DFT results

formula; space group; case; method; remark; result
FeMo5V6; Immm; -; r2SCAN; -; avg. spin mag. moment per Fe (own + induced) 1.48 Bohr magnetons
BaSiP2O8; C2/m; Nb_Si, at the chemical potential limit most favorable to the defect; r²SCAN with HSE06 band edges; -; "defect formation energy of the +1 charge state for E_F at the valence band edge -2.68 eV; defect formation energy of the 0 charge state for E_F at the valence band edge 0.98 eV; defect formation energy of the -1 charge state for E_F at the valence band edge 6.36 eV; defect formation energy of the -2 charge state for E_F at the valence band edge 12.56 eV; defect formation energy of the -3 charge state for E_F at the valence band edge 19.43 eV"
Ir3LaGe2; P6/mmm; -; r2SCAN; -; "Ir quadrupolar coupling constant C_Q (absolute value) 178 MHz; highest zero-field quadrupole resonance frequency of the Ir nuclei 100 MHz"
IrBa3N3; P63/m; recoil-free γ-ray resonance absorption by iridium-193; r2SCAN; -; "QS(Ir) 0.56 mm/s; principal component of the electric field gradient at the iridium site 3.60 ×10²¹ V/m²; η_Q(Ir) 0.00"
Bi2TeS2; R3m; V_S, position 3a, x/a = 0, y/b = 0, z/c = 0.83; HSE06; further charges may be stable; "E(2+/0) - E_VBM 1.08 eV; E_CBM - E(2+/0) 0.07 eV"
CoAuS2; P63/mmc; holes; HSE06 + spin-orbit coupling; -; S at carrier concentration 1e+21 cm⁻³ and T = 300 K 33 μV K⁻¹
RhFe2Si; P4mm; -; r²SCAN + spin-orbit coupling; -; "orbital moment per Rh atom (M ∥ c) 0.011 Bohr magnetons; Rh orbital moment for magnetization along the a axis 0.013 Bohr magnetons"
LaSb3O9; Cmcm; O_i, at the chemical potential limit most favorable to the defect; r²SCAN with HSE06 band edges; -; defect formation energy of the +2 charge state for E_F at the valence band edge 0.31 eV
In2Se3-tet/SnSb2Te4 bilayer; -; -; r²SCAN+rVV10; -; interlayer dipole step 0.01 eV
α-BaZn2As2; Pnma; interstitial H; HSE06; -; "E(+/-) - E_VBM 0.28 eV; E_CBM - E(+/-) 0.50 eV"
Al2Fe5V; I4/mmm; -; r²SCAN + spin-orbit coupling; -; "MAE per unit volume -0.017 MJ/m³; magnetocrystalline anisotropy (MCA) -0.0017 meV per magnetic atom"
CdS(100) (F-43m)/MgGeAs2(001) (I-42d) interface; -; -; r²SCAN+rVV10 with dielectric-dependent hybrid r²SCAN band edges; not checked against measurements; conduction-band offset (CdS minus MgGeAs2) -0.18 eV
AuAlSn; P4/nmm; -; r2SCAN; -; "principal component of the electric field gradient at the gold site -9.71 ×10²¹ V/m²; η_Q(Au) 0.00; Au quadrupolar coupling constant C_Q (absolute value) 128 MHz; highest zero-field quadrupole resonance frequency of the Au nuclei 64.2 MHz"
Ir2MnMg; P4/mmm; recoil-free γ-ray resonance absorption by iridium-193; r2SCAN; -; "QS(Ir) 0.64 mm/s; principal component of the electric field gradient at the iridium site 3.93 ×10²¹ V/m²; η_Q(Ir) 0.55"
Au3Cu2Sr; P6/mmm; recoil-free γ-ray resonance absorption by gold-197; r2SCAN; -; "QS(Au) -2.43 mm/s; principal component of the electric field gradient at the gold site -20.4 ×10²¹ V/m²; η_Q(Au) 0.89"
clinocervantite (antimony tetroxide); -; C_O, 8f site at (0.19, 0.45, 0.68); r²SCAN with HSE06 band edges; -; "E(4+/3+) - E_VBM 0.46 eV; E(3+/2+) - E_VBM 0.55 eV"
Zn3Ag2F8; C2/m; Zn_Ag, at the chemical potential limit most favorable to the defect; r²SCAN with HSE06 band edges; -; "defect formation energy of the +1 charge state for E_F at the valence band edge -0.75 eV; defect formation energy of the 0 charge state for E_F at the valence band edge 2.73 eV"
La2Rh3AuGe4; P-4m2; 197Au Mössbauer spectrum; r2SCAN; -; "QS(Au) 0.63 mm/s; principal component of the electric field gradient at the gold site 5.98 ×10²¹ V/m²; η_Q(Au) 0.00"
BiAuAg6; P-6m2; -; r2SCAN; -; "principal component of the electric field gradient at the gold site -5.15 ×10²¹ V/m²; η_Q(Au) 0.00; Au quadrupolar coupling constant C_Q (absolute value) 68.1 MHz; highest zero-field quadrupole resonance frequency of the Au nuclei 34.1 MHz"
BaPdAuIn; R3m; 197Au Mössbauer spectrum; r2SCAN; -; "QS(Au) 3.11 mm/s; principal component of the electric field gradient at the gold site 29.4 ×10²¹ V/m²; η_Q(Au) 0.00"
BaAuBi2; Cmcm; -; r²SCAN+rVV10; -; "principal component of the electric field gradient at the gold site 9.05 ×10²¹ V/m²; η_Q(Au) 0.34"
Bi2Te3 on SnS; -; -; HSE06 with a spin-orbit shift; unreliable, as it has next to no gap; "calculated band gap of SnS 2.126 eV; calculated band gap of Bi2Te3 0.439 eV"
Co7Tb2B3; P6/mmm; -; r2SCAN; -; "free-carrier plasma frequency 2.11 eV; root-mean-square Fermi velocity 2.27 ×10⁵ m/s; figure of merit ρ_0λ 28.6 ×10⁻¹⁶ Ω m²; plasma frequency along the direction where it is lowest 1.84 eV; plasma frequency along the direction where it is highest 2.57 eV; resistivity scaling figure of merit ρλ for the best axis 24.7 ×10⁻¹⁶ Ω m²"
CoCaC2; Amm2; -; r2SCAN; -; "principal component of the electric field gradient at the calcium site -1.84 ×10²¹ V/m²; η_Q(Ca) 0.01; Ca quadrupolar coupling constant C_Q (absolute value) 1.81 MHz; highest zero-field quadrupole resonance frequency of the Ca nuclei 0.389 MHz; principal component of the electric field gradient at the cobalt site 8.47 ×10²¹ V/m²; η_Q(Co) 0.93"
AuSbP2O8; C2/m; recoil-free γ-ray resonance absorption by gold-197; r2SCAN; -; "QS(Au) -3.02 mm/s; principal component of the electric field gradient at the gold site -28.5 ×10²¹ V/m²; η_Q(Au) 0.04"
SnPtCe; Pnma; -; r2SCAN; -; "b* (CIELAB color) 5; metric chroma C*_ab 5"
Ag4Hf3; I4/mmm; -; r2SCAN; -; number of interstitial electrons per formula unit 0.13
Sr2BaO3; Immm; La_Ba, at the chemical potential limit most favorable to the defect; r²SCAN with HSE06 band edges; further charges may be stable; E_form (E_F at midgap) -1.42 eV
WMnCa2O6; R3; -; r²SCAN + spin-orbit coupling; -; "orbital magnetic moment of manganese with spins along [−0.36 1 0.02] 0.004 Bohr magnetons; orbital magnetic moment of manganese with spins along [1 0.74 −0.16] 0.005 Bohr magnetons"
CuCo; P-3m1; -; r²SCAN + spin-orbit coupling; -; "MAE per unit volume -0.39 MJ/m³; magnetocrystalline anisotropy (MCA) -0.054 meV per magnetic atom"
Ga2Y2Sr; P4/mbm; -; r2SCAN; -; "principal component of the electric field gradient at the strontium site 10.2 ×10²¹ V/m²; η_Q(Sr) 0.00; Sr quadrupolar coupling constant C_Q (absolute value) 75.3 MHz; highest zero-field quadrupole resonance frequency of the Sr nuclei 12.5 MHz"
LiAuSe; Fddd; 197Au Mössbauer spectrum; r2SCAN; -; "QS(Au) -4.71 mm/s; principal component of the electric field gradient at the gold site -44.1 ×10²¹ V/m²; η_Q(Au) 0.20"